Calculated properties

compound  symmetry  system  method  remark  work function Φ [eV]
La-Rh-Ga compound LaRhGa  -  (10-10) slab, thickness ≈ 12 Å, indices referred to the ordered cell, Zr substituted for the outermost La  HSE06  -  3.63
Co-Pt compound CoPt2  P-62m  (10-10)-oriented surface, 6.3 Å thick layer  HSE06  doubtful  5.16
inverse Heusler Mn2CoGa  F-43m  (110) surface, 6.0 Å film  HISS  doubtful  4.52
hafnium lead carbide (Hf2PbC)  P6_3/mmc  (11-20)-oriented surface, 8.3 Å thick layer  EV93  -  3.26
Y-Au-Cu-Zn compound Y4AuCu2Zn  R-3m  (10-10)-oriented surface, 5.7 Å thick layer  HSE06  -  3.23
Hf-Ag-Zn compound HfAgZn  P-62m  (10-10)-oriented surface, 13.4 Å thick layer  PBEsol  -  4.22
TaAuAl  P4/nmm  (100) surface, 8.5 Å film  HSE12s  -  3.98
lanthanum palladium germanide La2PdGe2  C2/m  (010)-oriented surface, 6.6 Å thick layer  PBEsol  -  3.37